According to r2SCAN, CaIn2Ge2 in P-3m1 has an intraband plasma frequency of 1.66 eV, a square root of the mean-square Fermi velocity of 5.20 ×10⁵ m/s, a ρ·λ of 103 ×10⁻¹⁶ Ω m², a lowest Drude plasma frequency of 1.25 eV, a largest principal plasma frequency of 1.83 eV and a resistivity–mean free path product along the best axis of 91.9 ×10⁻¹⁶ Ω m².
At the r2SCAN level, FePt6Y in P4/mmm shows an intraband plasma frequency of 4.04 eV, a square root of the mean-square Fermi velocity of 4.03 ×10⁵ m/s, a ρ·λ of 13.6 ×10⁻¹⁶ Ω m², a lowest Drude plasma frequency of 3.55 eV, a largest principal plasma frequency of 4.26 eV and a resistivity–mean free path product along the best axis of 12.6 ×10⁻¹⁶ Ω m².